{"compound": "gas-phase dissociative electron attachment e⁻ + Mg(OH)(OEt) → Mg(OEt)⁻ + OH", "method": "PBE0-D3(BJ)//ωB97X-D3(BJ)", "remark": "not checked against measurements", "thermodynamic threshold energy at 0 K [eV]": 3.19}
{"compound": "gas-phase ion-pair formation e⁻ + tBuCHO → tBu⁺ + HCO⁻ + e⁻", "system": "parent molecule: 2,2-dimethylpropanal", "method": "ωB97M-V//ωB97X-D3(BJ)", "remark": "not checked against measurements", "thermodynamic threshold energy at 0 K [eV]": 9.66}
{"compound": "the gas-phase dissociative ionization e⁻ + In(OEt) → In + OEt⁺ (rearranged) + 2 e⁻", "method": "CCSD(T)//ωB97X-D3(BJ)", "remark": "not checked against measurements", "thermodynamic threshold energy at 0 K [eV]": 9.78}
{"compound": "gas-phase dissociative ionization e⁻ + ZnH(OEt) → Zn(OEt)⁺ + H + 2 e⁻", "method": "r2SCAN-D4//ωB97X-D3(BJ)", "remark": "not checked against measurements", "thermodynamic threshold energy at 0 K [eV]": 11.60}
{"compound": "gas-phase ion-pair formation e⁻ + Mo(iPrCp)2H2 → Mo(iPrCp)2H⁺ (rearranged) + H⁻ + e⁻", "method": "ωB97M-V//ωB97X-D3(BJ)", "remark": "not checked against measurements; a ground state's spin is unsure", "thermodynamic threshold energy at 0 K [eV]": 7.81}
{"compound": "the gas-phase dissociative ionization e⁻ + SO2(OH) → SO2 + OH⁺ + 2 e⁻", "method": "ωB97M-V//ωB97X-D3(BJ)", "remark": "not checked against measurements", "thermodynamic threshold energy at 0 K [eV]": 14.09}
{"compound": "the gas-phase dissociative ionization e⁻ + YCl3(NH3) → YCl3 + NH3⁺ + 2 e⁻", "method": "B2GP-PLYP-D3(BJ)//ωB97X-D3(BJ)", "remark": "not checked against measurements", "thermodynamic threshold energy at 0 K [eV]": 11.57}
{"compound": "reaction AsHF(g) + e⁻ → AsF⁺(g) + H⁻(g) + e⁻", "method": "r2SCAN-D4//ωB97X-D3(BJ)", "remark": "not checked against measurements", "thermodynamic threshold energy at 0 K [eV]": 11.57}
{"compound": "gas-phase dissociative ionization e⁻ + CF3OH → CF3O⁺ (much stretched) + H + 2 e⁻", "system": "parent molecule: trifluoromethanol", "method": "r2SCAN-D4//ωB97X-D3(BJ)", "remark": "DFT may falsely share the charge between the ion's pieces", "thermodynamic threshold energy at 0 K [eV]": 17.54}
{"compound": "gas-phase reaction e + CaF2 → CaF + F⁺ + 2e", "method": "r2SCAN-D4//ωB97X-D3(BJ)", "remark": "not checked against measurements", "thermodynamic threshold energy at 0 K [eV]": 23.53}
{"compound": "gas-phase dissociative electron attachment e⁻ + SeMe(NCO) → SeMe + NCO⁻", "method": "B2GP-PLYP-D3(BJ)//ωB97X-D3(BJ)", "remark": "not checked against measurements", "thermodynamic threshold energy at 0 K [eV]": -0.92}
{"compound": "reaction SiH2ClI(g) + e⁻ → SiH2I⁺(g) + Cl⁻(g) + e⁻", "method": "CCSD(T)//ωB97X-D3(BJ)", "remark": "not checked against measurements", "thermodynamic threshold energy at 0 K [eV]": 8.64}